LC-ωPBE-D3(BJ)/SMD//B3LYP-D4 run on the aqueous cleavage of the Si-Si bond of SiH2-Si on an edge of a ten-atom cage cut from silicon and capped with H, as on a (100) face (a cluster model of silicon) by acid hydrolysis with H3O⁺, 3 further explicit waters, etchant at 1 mol/L, direct path with no adduct (remark: this method missed its lab check; probably too high, as the hydronium must stay beside the bond) finished: ΔG of the reactant complex vs. separated reactants (25 °C) = 31.3 kJ/mol, Gibbs energy at 25 °C of the activated complex (forming Si···O, breaking Si···Si, transfer of 2 H) minus that of the isolated reactants = 181.8 kJ/mol, G(product complex) − G(separated reactants) at 25 °C = 18.9 kJ/mol
ωB97M-V/SMD//B3LYP-D4 run on aqueous cleavage of the Si-Si bond of SiH(OH)-SiH2 in the ring SiH(OH)(SiH2)5 (a cluster model of amorphous silicon) by F⁻, microsolvated by 3 extra waters, 1 mol/L etchant, associative route (remark: this method missed its lab check) finished: ΔG of the reactant complex vs. separated reactants (25 °C) = 18.0 kJ/mol, Gibbs energy of activation Δ‡G for TS1 measured from the isolated reactants (formation of the Si-F bond, 25 °C) = 36.9 kJ/mol, free energy of intermediate 1 (adduct) at 25 °C with respect to the separated reactants = 30.5 kJ/mol, ΔG(separated reactants → Int2) at 25 °C, with the bond cleaved and a new substituent on the central atom = 35.7 kJ/mol, Gibbs free energy of TS3 (H transfer) relative to the separated reactants at 25 °C = 39.4 kJ/mol, G(product complex) − G(separated reactants) at 25 °C = -55.7 kJ/mol